PET-OMAD-S+D3(BJ) (machine-learned potential) run on dialuminum trisulfide (Cc, monoclinic) finished: highest zone-centre vibration of the computed cell = 506.6 cm⁻¹
HSE06 run on Mn2ZnGaGe2 (Cmcm) (remark: doubtful) finished: highest zone-centre vibration of the computed cell = 262.6 cm⁻¹, energy of mixing from MnGaGe and MnZnGe in the I4/mmm structure = -4.710 meV/atom
r²SCAN run on zinc monoselenide finished: highest zone-centre vibration of the computed cell = 204.3 cm⁻¹
r²SCAN run on La2Lu2S4TeSe (C2) finished: highest zone-centre vibration of the computed cell = 324.9 cm⁻¹
r²SCAN run on K2AuBr3Cl (Amm2, orthorhombic) finished: highest zone-centre vibration of the computed cell = 234.6 cm⁻¹, energy of mixing from K2AuBr4 and K2AuCl4 in the P4/mmm structure = 0.001 meV/atom
PET-OMAD-S (machine-learned potential) run on NaBaAgSnTe4 (I-4, tetragonal) finished: highest zone-centre vibration of the computed cell = 182.3 cm⁻¹
HISS run on ordered Sn0.75Ge0.25O2 (R-3, rhombohedral) finished: highest zone-centre vibration of the computed cell = 738.9 cm⁻¹, energy of mixing from SnO2 and GeO2 in the Pa-3 structure = 5.899 meV/atom
PET-OMAD-S (machine-learned potential) run on Ti3NbPdPt (I4/mmm) finished: highest zone-centre vibration of the computed cell = 276.9 cm⁻¹
r²SCAN run on ordered MgSn0.5Si0.5O3 (C2/m, monoclinic) finished: highest zone-centre vibration of the computed cell = 757.2 cm⁻¹
LDA run on BiSbSe2Te (Cm, monoclinic) finished: highest zone-centre vibration of the computed cell = 178.7 cm⁻¹
PBEsol run on RbScF2Br2 (P4/mmm, tetragonal) finished: highest zone-centre vibration of the computed cell = 548.7 cm⁻¹
PET-OMat-S (machine-learned potential) run on MnCuPtAu (Pmmm, orthorhombic), at the lattice parameters of MnIrPtAu finished: highest zone-centre vibration of the computed cell = 204.2 cm⁻¹